Calculations on Tl3BiI4Br2 (space group C2) with r2SCAN+rVV10 yield a mean Bader atomic volume of thallium of 33.3 Å3, a mean Bader atomic volume of bismuth of 23.9 Å3, a mean Bader atomic volume of iodine of 50.3 Å3 and a mean Bader atomic volume of bromine of 40.0 Å3. Calculations on silver trifluoride (space group Im-3) with r²SCAN yield a mean Bader atomic volume of silver of 12.2 Å3 and a mean Bader atomic volume of fluorine of 15.4 Å3. Calculations on KCo4(PO4)3 (space group Pnnm) with r2SCAN+U yield a mean Bader atomic volume of potassium of 19.9 Å3, a mean Bader atomic volume of cobalt of 9.8 Å3, a mean Bader atomic volume of phosphorus of 2.8 Å3 and a mean Bader atomic volume of oxygen of 14.5 Å3. With r2SCAN+U, we obtain for K2CuCoF6 (space group P4/mmm) a mean Bader atomic volume of potassium of 17.5 Å3, a mean Bader atomic volume of copper of 8.5 Å3, a mean Bader atomic volume of cobalt of 8.8 Å3 and a mean Bader atomic volume of fluorine of 13.2 Å3. Calculations on YAu4Zn6 (space group P-6m2) with r²SCAN yield a mean Bader atomic volume of yttrium of 16.8 Å3, a mean Bader atomic volume of gold of 23.6 Å3 and a mean Bader atomic volume of zinc of 13.5 Å3. With r²SCAN, we obtain for Yb3Rh4Ge13 (space group Pm-3n) a mean Bader atomic volume of ytterbium of 15.2 Å3, a mean Bader atomic volume of rhodium of 18.3 Å3 and a mean Bader atomic volume of germanium of 18.5 Å3. With r²SCAN, we obtain for ErCo3Ga2 (space group P6/mmm) a mean Bader atomic volume of erbium of 15.4 Å3, a mean Bader atomic volume of cobalt of 14.0 Å3 and a mean Bader atomic volume of gallium of 15.0 Å3. With r²SCAN, we obtain for DyHoO2Te (space group P21/m) a mean Bader atomic volume of dysprosium of 15.0 Å3, a mean Bader atomic volume of holmium of 14.7 Å3, a mean Bader atomic volume of oxygen of 13.6 Å3 and a mean Bader atomic volume of tellurium of 43.3 Å3. With r²SCAN, we obtain for SrY3Rh8 (space group R3m) a mean Bader atomic volume of strontium of 15.9 Å3, a mean Bader atomic volume of yttrium of 14.7 Å3 and a mean Bader atomic volume of rhodium of 19.3 Å3. Calculations on Y3Co4Ni2 (space group P-6m2) with r²SCAN yield a mean Bader atomic volume of yttrium of 15.3 Å3, a mean Bader atomic volume of cobalt of 18.7 Å3 and a mean Bader atomic volume of nickel of 18.4 Å3. With r2SCAN+rVV10, we obtain for Ba6Au2Zn (space group Fmmm) a mean Bader atomic volume of barium of 40.5 Å3, a mean Bader atomic volume of gold of 43.0 Å3 and a mean Bader atomic volume of zinc of 40.7 Å3. Calculations on YNi2Tl (space group Pmma) with r²SCAN yield a mean Bader atomic volume of yttrium of 15.9 Å3, a mean Bader atomic volume of nickel of 14.1 Å3 and a mean Bader atomic volume of thallium of 27.8 Å3. Calculations on LaZnGeBr (space group R-3m) with r2SCAN+rVV10 yield a mean Bader atomic volume of lanthanum of 22.8 Å3, a mean Bader atomic volume of zinc of 17.1 Å3, a mean Bader atomic volume of germanium of 26.8 Å3 and a mean Bader atomic volume of bromine of 39.3 Å3. With r²SCAN, we obtain for BaSr2Mg (space group I4/mmm) a mean Bader atomic volume of barium of 41.3 Å3, a mean Bader atomic volume of strontium of 49.6 Å3 and a mean Bader atomic volume of magnesium of 56.5 Å3. With r²SCAN, we obtain for Sr2PdGa3 (space group Pmm2) a mean Bader atomic volume of strontium of 20.4 Å3, a mean Bader atomic volume of palladium of 29.9 Å3 and a mean Bader atomic volume of gallium of 26.8 Å3. With r²SCAN, we obtain for Sc3Au4Zn2 (space group C2/m) a mean Bader atomic volume of scandium of 10.9 Å3, a mean Bader atomic volume of gold of 25.1 Å3 and a mean Bader atomic volume of zinc of 15.4 Å3. Calculations on C18H18N4O8S2Zn (space group P-1) with r2SCAN+rVV10 yield a mean Bader atomic volume of nitrogen of 14.2 Å3, a mean Bader atomic volume of hydrogen of 3.9 Å3, a mean Bader atomic volume of zinc of 9.1 Å3, a mean Bader atomic volume of carbon of 9.0 Å3, a mean Bader atomic volume of oxygen of 17.0 Å3 and a mean Bader atomic volume of sulfur of 23.7 Å3. With r²SCAN, we obtain for Cs3HgH5 (space group I4/mcm) a mean Bader atomic volume of cesium of 40.1 Å3, a mean Bader atomic volume of mercury of 30.4 Å3 and a mean Bader atomic volume of hydrogen of 14.4 Å3. Calculations on Sc3Mn2RuGe3 (space group Amm2) with r²SCAN yield a mean Bader atomic volume of scandium of 11.3 Å3, a mean Bader atomic volume of manganese of 14.9 Å3, a mean Bader atomic volume of ruthenium of 20.8 Å3 and a mean Bader atomic volume of germanium of 22.9 Å3. Calculations on Mg30CoFeO32 (space group P4/mmm) with r2SCAN+U yield a mean Bader atomic volume of magnesium of 4.5 Å3, a mean Bader atomic volume of cobalt of 8.9 Å3, a mean Bader atomic volume of iron of 9.0 Å3 and a mean Bader atomic volume of oxygen of 13.9 Å3. Calculations on silver fluoride (space group P63/mmc) with r²SCAN yield a mean Bader atomic volume of silver of 22.1 Å3 and a mean Bader atomic volume of fluorine of 13.6 Å3. With r²SCAN, we obtain for CaAu2Al (space group Pnma) a mean Bader atomic volume of calcium of 13.7 Å3, a mean Bader atomic volume of gold of 29.6 Å3 and a mean Bader atomic volume of aluminum of 8.9 Å3. Calculations on MnNp2Cl8 (space group C2/m) with r2SCAN+U+rVV10 yield a mean Bader atomic volume of manganese of 11.6 Å3, a mean Bader atomic volume of neptunium of 20.0 Å3 and a mean Bader atomic volume of chlorine of 28.5 Å3. With r²SCAN, we obtain for La3Pd2Sn2 (space group Pbcm) a mean Bader atomic volume of lanthanum of 24.9 Å3, a mean Bader atomic volume of palladium of 24.3 Å3 and a mean Bader atomic volume of tin of 31.4 Å3.